(100) calcium diantimonide surface (space group Cmcm, #63), 11.4 Å slab by DFT-PBEsol → average nearest-neighbor distance 3.057 Å, distance between the top and bottom atomic planes of the slab 9.386 Å, minimum atomic pair distance r<sub>min</sub> 2.870 Å
ZrSnS<sub>2</sub>Se<sub>2</sub> (space group Pm, #6), free-standing 2D crystal, 2-layer by PBE+D3(BJ) → average nearest-neighbor distance 2.591 Å, height difference Δz between the highest and lowest atoms 9.198 Å, mean spacing of neighbouring layers 5.971 Å